Sr4Br3Cl5 (#6) / GGA-PBEsol / mean electronic relative permittivity: 3.000 / long-wavelength refractive index (mean over directions): 1.732
Rb2PdF5 (#123) / HSE / lowest optical phonon at the zone centre (negative if imaginary): 46.53 cm⁻¹
MgInAlS4 (#82) / r²SCAN / highest zone-centre vibration of the computed cell: 449.6 cm⁻¹
Y3Au2Ge (#123) / r²SCAN / resistivity times mean free path, ρλ (along c): 23.61 10⁻¹⁶ Ω m²